DFT results

potassium lanthanum telluride KLa2Te3 (P-3m1)
functional: r2SCAN
shear modulus: 19 GPa
Young's modulus E: 48 GPa

titanium pyroarsenate (P2_1/c)
functional: r2SCAN
shear modulus: 35 GPa
Young's modulus E: 80 GPa

Sr2RbIO6 (R-3)
functional: r2SCAN
shear modulus: 25 GPa
Young's modulus E: 65 GPa

platinum titanium oxide PtTi2O6 (P4_2/mnm)
functional: r2SCAN
shear modulus: 98 GPa
Young's modulus E: 258 GPa

Be3TeSe2 (P6_1)
functional: r2SCAN+rVV10
shear modulus: 51 GPa
Young's modulus E: 124 GPa

LiMn2(PO4)2·2H2O (P1)
functional: r2SCAN+U
shear modulus: 35 GPa
Young's modulus E: 89 GPa

Ti6Al4Na2RbN13 (P-3m1)
functional: r2SCAN+rVV10
shear modulus: 101 GPa
Young's modulus E: 254 GPa

scandium cobalt germanide ScCoGe (P-62m)
functional: r2SCAN
shear modulus: 70 GPa
Young's modulus E: 175 GPa